Calculated properties

DFT (LDA) gives beta-CsSiH3 a computed energy gap of 1.6 eV.

hybrid DFT (HSE06) predicts that Ca3MgO4 (Cmmm, orthorhombic) (-0.8% uniaxial deformation along [001]) has a computed energy gap of 5.6 eV.

DFT (r2SCAN) gives Rh2Ir (Immm) (remark: without LO-TO splitting) a highest Γ-point phonon frequency of 202 1/cm.

DFT (r2SCAN) predicts that ZrV4W (F-43m, cubic) (pressure: 9 GPa) has a DOS within ~0.2 eV of EF of 1.347 states/eV per atom.